formula  case  theory  remark  result
the gas-phase protolysis Pt(MeCp)(CH3)3 + HCOOH → Pt(HCOO)(MeCp)(CH3)2 + CH4  -  ωB97X-D3(BJ)  -  transition-state entropy at 298 K and 1 bar (relative to the separated reactants, singlet path, step 1 of 2) -190.9 J/(mol K); zero-point contribution to the transition-state enthalpy (relative to the separated reactants, singlet path, step 1 of 2) -5.9 kJ/mol
gas-phase reaction Al(CH3)3 + Si(OH)3(Si(OH)3) → Al(Si(OH)3)(CH3)2 + Si(OH)3(CH3)  second reactant: a molecular model of an oxygen vacancy, which is an Si-Si bond; surface modeled: silica  ωB97X-D3(BJ)  another of the model's groups binds in the highest saddle, which may lie too low  transition-state entropy at 298 K and 1 bar (relative to the separated reactants, singlet path, step 2 of 2) -198.8 J/(mol K); zero-point contribution to the transition-state enthalpy (relative to the separated reactants, singlet path, step 2 of 2) 13.6 kJ/mol
the gas-phase ligand exchange VOCl3 + BH3 → VH(O)Cl2 + BH2Cl  -  ωB97X-D3(BJ)  -  transition-state entropy at 298 K and 1 bar (relative to the separated reactants, singlet path, step 1 of 2) -145.9 J/(mol K); zero-point contribution to the transition-state enthalpy (relative to the separated reactants, singlet path, step 1 of 2) 12.7 kJ/mol
vapor-phase conversion of Nb(CH3O)5 and SiH2Cl2 into Nb(CH3O)4Cl and SiH2ClOCH3 by exchange of ligands  -  ωB97X-D3(BJ)  -  transition-state entropy at 298 K and 1 bar (relative to the separated reactants, singlet path, step 2 of 2) -209.5 J/(mol K); zero-point contribution to the transition-state enthalpy (relative to the separated reactants, singlet path, step 2 of 2) 8.4 kJ/mol
gas-phase silylation Ir(MeCp)(cod) + SiH4 → Ir(SiH3)(cod) + MeCpH  MeCpH: 1-methylcyclopentadiene, cod: 1,5-cyclooctadiene  ωB97X-D3(BJ)  -  transition-state entropy at 298 K and 1 bar (relative to the separated reactants, singlet path, step 1 of 2) -151.1 J/(mol K); zero-point contribution to the transition-state enthalpy (relative to the separated reactants, singlet path, step 1 of 2) 5.1 kJ/mol
gas-phase silylation Ru(MeCp)2 + SiH4 → Ru(MeCp)(SiH3) + MeCpH  MeCpH: 1-methylcyclopentadiene  ωB97X-D3(BJ)  -  transition-state entropy at 298 K and 1 bar (relative to the separated reactants, singlet path, step 1 of 2) -140.5 J/(mol K); zero-point contribution to the transition-state enthalpy (relative to the separated reactants, singlet path, step 1 of 2) 4.8 kJ/mol
gas-phase ligand exchange Cu(iPr-amd) + Al(CH3)2Cl → CuCl + Al(iPr-amd)(CH3)2  iPr-amd: N,N'-diisopropylacetamidinate  ωB97X-D3(BJ)  -  transition-state entropy at 298 K and 1 bar (relative to the separated reactants, singlet path, step 2 of 2) -220.0 J/(mol K); zero-point contribution to the transition-state enthalpy (relative to the separated reactants, singlet path, step 2 of 2) 10.6 kJ/mol
the gas-phase ligand exchange MoH2Cp2 + AlCl3 → MoH2CpCl + AlCpCl2  -  ωB97X-D3(BJ)  -  transition-state entropy at 298 K and 1 bar (relative to the separated reactants, singlet path, step 1 of 2) -183.9 J/(mol K); zero-point contribution to the transition-state enthalpy (relative to the separated reactants, singlet path, step 1 of 2) 3.3 kJ/mol
the gas-phase ligand exchange WOCl4 + AlH3 → WH(O)Cl3 + AlH2Cl  -  ωB97X-D3(BJ) (ωB97X-V for some structures)  -  transition-state entropy at 298 K and 1 bar (relative to the separated reactants, singlet path, step 2 of 2) -145.6 J/(mol K); zero-point contribution to the transition-state enthalpy (relative to the separated reactants, singlet path, step 2 of 2) 11.5 kJ/mol
oxidative addition reaction Ir(CH2CHCH2)(CO)2 + H2 → IrH2(CH2CHCH2)(CO)2 in the gas phase  -  ωB97X-D3(BJ)  -  transition-state entropy at 298 K and 1 bar (relative to the separated reactants, singlet path, step 1 of 2) -101.6 J/(mol K); zero-point contribution to the transition-state enthalpy (relative to the separated reactants, singlet path, step 1 of 2) 4.5 kJ/mol